DFT results

compound, symmetry, method, result
tetragonal BiLa2Pd9, P4/mmm, r2SCAN, dip position in the reflection spectrum 700 nm; reflectance at the dip 46 %
tetragonal MoO5P, P4/n, r2SCAN+U+rVV10 shifted to the HSE06 gap, direct absorption onset at α = 1 μm⁻¹ 2.78 eV; theoretical excess of the optical onset over the energy gap 0.19 eV; direct absorption onset at α = 10 μm⁻¹ 4.74 eV; absorption coefficient at 589 nm from direct transitions 0.00 per μm; photovoltaic efficiency limit of a 0.5 μm film from direct optical transitions 6.6 %
monoclinic AlBiO6Sr2, P21/c, HSE06, theoretical electronic band gap 2.39 eV
monoclinic AgSc4, C2/m, r2SCAN, plasma frequency ωp 2.60 eV; rms electron group velocity at EF 2.38 ×10⁵ m/s; resistivity–mean free path product (ρλ) 18.6 ×10⁻¹⁶ Ω m²; smallest principal plasma frequency 2.19 eV; ħω_p (max) 3.12 eV; ρλ along the most favorable axis 13.5 ×10⁻¹⁶ Ω m²
orthorhombic BeCdSe2, Pna21, r2SCAN, density-of-states mass of conduction electrons 0.20 m_0; effective density of states at the conduction band edge at 300 K 2.2e+18 cm⁻³; energy of the next conduction band above the lowest one 0.66 eV; effective mass of a hole (m*h) 0.88 m_0; valence-band density-of-states effective mass 1.1 m_0; effective valence band density of states (300 K) 2.9e+19 cm⁻³
monoclinic CaF7V, P21/m, HSE06, theoretical electronic band gap 4.42 eV
monoclinic AlMg2Zn, Cm, r2SCAN, product of resistivity and electron mean free path along the least favourable axis 10.2 ×10⁻¹⁶ Ω m²
triclinic B7Cl7Pr8, P-1, r2SCAN, first-neighbor distance r(B–B) 1.63 Å; Pr–B nearest-neighbor distance 2.50 Å; Pr–Cl nearest-neighbor distance 2.89 Å